formula  symmetry  case  theory  n(193 nm, HSE06)  Δn at 193 nm (HSE06 bands)
Mg3NiO4  R-3m  wavelength: 193  DFT-HSE06  2.05  0.055
gallium orthovanadate  Cmcm, orthorhombic  wavelength: 193  DFT-HSE06  2.46  0.159